{"compound": "monoclinic HfO2", "space_group": "P21/c", "system": "Y on Hf's site next to interstitial Li, charge -1, spin 1/2, about C1 symmetry, nucleus: Hf with 7 O at 2.08 to 2.26 Å, 3.21 Å from the atom with the most spin", "method": "DD-PBE0 on HSE06 geometries", "remark": "hardly checked against measurements for such a metal; this charge is never the stable one; the orbital term is left out, and may be large; the isotropic part lacks core polarization", "¹⁷⁷Hf isotropic hyperfine parameter a_iso [MHz]": -14.9, "¹⁷⁷Hf anisotropic hyperfine parameter b (A∥ = a + 2b) [MHz]": 5.77}
{"compound": "HfZrO4", "space_group": "Pc", "system": "La on Zr's site next to Ta on Hf's site, polar orthorhombic phase, Hf and Zr in alternate (001) planes, charge +1, spin 1/2, about C1 symmetry, nucleus: Hf with 7 O at 2.01 to 2.33 Å, 2.08 Å from the atom with the most spin", "method": "r2SCAN on HSE06 geometries", "remark": "a lower, rearranged state exists; the isotropic part lacks core polarization", "¹⁷⁷Hf isotropic hyperfine parameter a_iso [MHz]": -20.8, "¹⁷⁷Hf anisotropic hyperfine parameter b (A∥ = a + 2b) [MHz]": -0.90}
{"compound": "aluminum nitride (AlN)", "system": "(Hf_{Al} + N_{i}) complex, charge +1, spin 1/2, about C1 symmetry, nucleus: Hf with 6 N at 2.02 to 2.68 Å, part of the defect, 2.05 Å from the atom with the most spin", "method": "PBEsol on HSE06 geometries", "remark": "the isotropic part lacks core polarization", "¹⁷⁷Hf isotropic hyperfine parameter a_iso [MHz]": -13.4, "¹⁷⁷Hf anisotropic hyperfine parameter b (A∥ = a + 2b) [MHz]": 2.14}
{"compound": "zircon-type hafnium silicate", "system": "(Si_{Hf} + Ti_{Hf}) complex, charge -1, spin 1/2, about Cs symmetry, nucleus: Hf with 8 O at 2.13 to 2.33 Å, 3.47 Å from the atom with the most spin", "method": "r2SCAN on HSE06 geometries", "remark": "hardly checked against measurements for such a metal; the isotropic part lacks core polarization", "¹⁷⁷Hf isotropic hyperfine parameter a_iso [MHz]": 13.0, "¹⁷⁷Hf anisotropic hyperfine parameter b (A∥ = a + 2b) [MHz]": 0.44}